* orthorhombic B2O3 (Fdd2), compare: structure: LDA against the same structure total energy in the local density approximation minus that of the lower structure in the attempt's report 55 meV per atom
* hexagonal ScPtSi (P-62m), compare: structure: LDA against the same structure total energy in the local density approximation minus that of the lower structure in the attempt's report 36 meV per atom
* Li2BeO2 (Iba2), compare: structure: LDA against the same structure total energy in the local density approximation minus that of the lower structure in the attempt's report 41 meV per atom